Calculated properties

r2SCAN gives Ir substituting for Co in Heusler MnCo2Si (Fm-3m) (1 in 16) a density of states within about 0.4 eV of the Fermi level of 0.309 states/eV per atom, a spin polarisation near the Fermi level of 85.21 %, a net spin moment of the cell of 40 μB and a largest spin moment on one atom of 3.230 μB.